DFT results

compound & space group & method & average volume per atom [Å3/atom] \\
\hline
Sc4Ir3 & R-3m & DFT-PBEsol & 18.2 \\
Au-Sn-Bi compound AuSnBi & R$\bar{3}$m & BEEF-vdW & 30.8 \\